a Si dangling bond (backed by three Si) with N in place of the Si near the interface of SiO2 on Si0.75Ge0.25(001) strained to Si, 0.8 Å into the Si0.75Ge0.25 from interface 2 / r2SCAN (remark: one site in one model; shallow levels aren't counted) / charge state stable throughout the band gap of Si0.75Ge0.25 0.00 e